Simulation summary

formula; space group; system; theory; remark; result
Mo4Al2Nb3; P-3m1; ε_[1-100] = -1.5%, uniaxial; PET-MAD-S 1.6 (machine-learned potential); -; volume 16 Å³/atom
PtRu4V5; P4/mmm; -; BLYP; -; calculated band gap 0.0 eV
Ni3AgCu2; P3m1; -; r2SCAN; -; "density 9.433 g/cm³; mean distance to the nearest neighbour 2.480 Å; lattice constant a 2.585 Å; lattice constant c 12.50 Å; mean distance from the Ni site to its 12 nearest neighbours 2.566 Å"
Bi3SbTe3; P2_1/m; cell parameters taken from Bi3SbSe3; HSE06; -; calculated band gap 0.3 eV
LaAlF6; Fm-3m; +2% uniaxial strain along [110]; rSCAN; -; "energy relative to the unstrained cell 0.863 meV/atom; uniaxial stress, positive in tension 0.902 GPa"
TaFe4Cd; F-43m; -; PBEsol; -; "density of states within about 0.2 eV of the Fermi level 0.725 states/eV per atom; spin polarisation near the Fermi level 4.67 %; shear modulus (Hill average) 101.3 GPa; Young's modulus (Hill average) 261.0 GPa; elastic constant C11 322.2 GPa; elastic constant C12 146.6 GPa"
AuPt4Ti5; P4/mmm; -; PBEsol; -; "elastic constant C33 332.6 GPa; elastic constant C44 113.6 GPa; Poisson's ratio (Hill average) 0.319; longitudinal speed of sound in a polycrystal 4.894 km/s; transverse speed of sound in a polycrystal 2.524 km/s; elastic Debye temperature 339.6 K"
Co5Fe3Mn2; P4/mmm; at a pressure of 3 GPa; PBEsol; -; "lattice constant a 2.419 Å; lattice constant c 17.21 Å; density 9.437 g/cm³; mean distance to the nearest neighbour 2.405 Å; shortest distance from Co to its first shell of neighbours 2.393 Å; longest distance from Co to its first shell of neighbours 2.459 Å"
Cu4Zn2Ru; R3m; -; PBEsol; -; volume 12 Å³/atom
CdMo2C; R3m; -; PET-OMAD-S (machine-learned potential); -; "shear modulus (Hill average) 76.32 GPa; Young's modulus (Hill average) 196.6 GPa; elastic constant C11 269.0 GPa; elastic constant C12 112.0 GPa; elastic constant C13 95.60 GPa; elastic constant C33 247.2 GPa"
ZnTl2F4; I4/mmm; +1% equibiaxial strain in (001); r2SCAN; -; calculated band gap 4.0 eV
HfCs2F4Br2; C2/m; -; PET-MAD-S 1.6 (machine-learned potential); doubtful: it relaxed to a cell whose proportions differ from the given one's by over 8%; formation energy -3.1 eV/atom